compound	symmetry	system	functional	remark	result
an O vacancy with added 2 H near the interface of amorphous HfO2 on amorphous InGaZnO4	-	2.0 Å into the amorphous InGaZnO4 from interface 2	HSE06	one site in one model; the passivant doesn't stay bonded at the defect	net magnetic moment (spin only) in charge state +4 0.00 Bohr magnetons
ZnO (P63mc) with V on 2.78% of the Zn sites (1.2×10²¹ cm⁻³)	-	periodic array of neutral dopants, at the undoped r2SCAN lattice, no spin-orbit coupling	TASK on r2SCAN geometries	not checked against measurements	Fermi level relative to the conduction band minimum 1.087 eV
4H-SiC	-	beryllium substitutional on silicon adjacent to a beryllium substitutional on silicon, 4H polytype, charge -1, spin 1/2, on the hexagonal site of Si and the hexagonal site of Si, about C1 symmetry, nucleus: C with 4 Si at 1.88 to 1.93 Å, 2.96 Å from the atom with the most spin	PBEsol on HSE06 geometries	-	isotropic HFCC for ¹³C 7.95 MHz; axial component b of the carbon-13 hyperfine tensor (A∥ = a + 2b) 6.18 MHz; net unpaired spin inside the atomic Voronoi polyhedron 0.058 electrons
monoclinic HfO2	P2_1/c	silicon substitutional on hafnium adjacent to a tungsten substitutional on hafnium, charge +1, spin 1/2, about C1 symmetry, nucleus: Hf with 7 O at 2.04 to 2.25 Å, 3.42 Å from the atom with the most spin	PBEsol on HSE06 geometries	hardly checked against measurements for such a metal; the isotropic part lacks core polarization	A_iso(¹⁷⁷Hf) 17.7 MHz; dipolar ¹⁷⁷Hf hyperfine coupling constant T (A∥ = a_iso + 2T) 0.51 MHz
α-quartz GeO2	P3_121	silicon substitutional on germanium, charge state 0, C2 symmetry	PBEsol at r2SCAN's lattice	-	mean Si–O distance (defect Si to 4 O neighbours) 1.636 Å
H-covered Si(111) with one adatom bound to each topmost Si	-	etch step (*Si)3Si• + XeF2(g) → (*Si)3SiF + XeF(g) (the dangling bond taking F from XeF2), simulation box with 1.15 nm² in-plane area	RPBE//r2SCAN+rVV10	not checked against measurements; other bonds change too	reaction energy from separated reactants to separated products -2.97 eV; desorption energy E_des of the volatile product 2.20 eV
three-coordinate Ge site (all three neighbors Si) close to the interface in SiO2-covered unstrained Si0.75Ge0.25(001)	-	0.5 Å into the Si0.75Ge0.25 from interface 2, total charge 0, reaction: Ge• + H2O → Ge-OH + H	RPBE	one path at one site in one model; the released atom ends up bonded, not free; not checked against measurements	apparent reaction barrier measured from the isolated neutral dangling bond and gaseous H2O 1.46 eV; formation energy of the final state from the neutral dangling bond and gas-phase H2O 0.88 eV
amorphous Ga-Zn oxide (Ga:Zn = 2:1)	-	Ga atom (bonded to 4 O; to 5 O without the defect; 2.37 Å from the defect) at interstitial H (charge +1; as a hydroxyl; nearest metals Ga at 2.3 Å, Ga at 2.4 Å, Ga at 2.6 Å, Zn at 2.6 Å and Zn at 3.0 Å)	LAK on r2SCAN geometries	such values missed their lab check; a learned potential made the glass	⁷¹Ga quadrupolar coupling constant C_Q 13.6 MHz